DFT results

At the r2SCAN level, SrNb3F9 (space group P-1) shows a bulk modulus of 28 GPa. According to r2SCAN, Si2AsH4 (space group R-3) has a bulk modulus of 4 GPa. At the r2SCAN level, KTa8C8 (space group I4/mmm) shows a bulk modulus of 194 GPa. According to r²SCAN+rVV10, zinc titanium nitride (space group Cm) has a bulk modulus of 171 GPa. At the r2SCAN level, TiNiCuSn (space group F-43m) shows a bulk modulus of 155 GPa. According to r²SCAN+rVV10, chalcopyrite BeSiAs2 has a bulk modulus of 86 GPa. According to r2SCAN, Cu2InGaO4 (space group P-3m1) has a bulk modulus of 152 GPa. According to PBEsol, AlMo6S8 (space group P1) has a bulk modulus of 91 GPa. At the r2SCAN level, Y3O4 (space group R-3m) shows a bulk modulus of 150 GPa. At the PBEsol level, Rh5AgSn2 (space group I41/amd) shows a bulk modulus of 207 GPa. According to r2SCAN, GdBiV5O14(PO4) (space group P1) has a bulk modulus of 29 GPa. According to r²SCAN+rVV10, NaCl-type scandium monosulphide has a bulk modulus of 110 GPa. At the r²SCAN+rVV10 level, KYHgTe3 (space group Cmcm) shows a bulk modulus of 24 GPa. At the r2SCAN level, TiSn7O16 (space group Immm) shows a bulk modulus of 210 GPa. According to r2SCAN, NbFeBeAl (space group F-43m) has a bulk modulus of 189 GPa. At the r²SCAN+rVV10 level, KBiTe2 (space group Fd-3m) shows a bulk modulus of 32 GPa. According to r2SCAN, Pd5PtSnSi2 (space group P212121) has a bulk modulus of 169 GPa. At the r2SCAN level, CsIr4Ga2Si2 (space group P4/mmm) shows a bulk modulus of 67 GPa. At the r²SCAN+rVV10 level, Pd2Cd3 (space group C2/m) shows a bulk modulus of 118 GPa. According to r2SCAN, BaNi2(AsO4)2 (space group R-3) has a bulk modulus of 70 GPa. According to r²SCAN+rVV10, Li2MgSnSe4 (space group P2/m) has a bulk modulus of 46 GPa. At the r2SCAN level, HfVP (space group Pnma) shows a bulk modulus of 195 GPa. According to r2SCAN, Na2CuAl3Si3 (space group Imm2) has a bulk modulus of 53 GPa. According to r2SCAN, TaMo4C5 (space group P63/mmc) has a bulk modulus of 352 GPa. At the r2SCAN level, ThMgSbN (space group P4/nmm) shows a bulk modulus of 71 GPa. According to r2SCAN, Zr2WRe3 (space group R-3m) has a bulk modulus of 254 GPa. According to r²SCAN+rVV10, Be2GeSiP4 (space group I-4) has a bulk modulus of 97 GPa. According to r²SCAN+U, LiMg7GeV15O32 (space group Cm) has a bulk modulus of 167 GPa. At the r2SCAN level, Ti3CO3 (space group P21/m) shows a bulk modulus of 167 GPa. At the r²SCAN+rVV10 level, MgInGaTe4 (space group I-4) shows a bulk modulus of 30 GPa. At the r²SCAN+rVV10 level, MoTeSe (space group P63mc) shows a bulk modulus of 46 GPa. At the r²SCAN+rVV10 level, La4Si2PO8Cl (space group Pnma) shows a bulk modulus of 93 GPa.